| formula | space group | theory | result |
|---|---|---|---|
| ordered In0.8Al0.2As | R3m | DFT-PBEsol | C44 24.91 GPa; Poisson's ratio from the Hill-averaged bulk and shear moduli 0.291; Vickers hardness (empirical model) 4.266 GPa; polycrystalline longitudinal elastic wave velocity vl 4.260 km s⁻¹; polycrystalline shear wave velocity 2.313 km s⁻¹; θD^el 255.9 K |
| PbCdNa2 | F-43m | DFT-PBEsol | C44 22.79 GPa; Poisson's ratio from the Hill-averaged bulk and shear moduli 0.287; polycrystalline longitudinal elastic wave velocity vl 2.757 km s⁻¹; polycrystalline shear wave velocity 1.508 km s⁻¹; θD^el 171.6 K |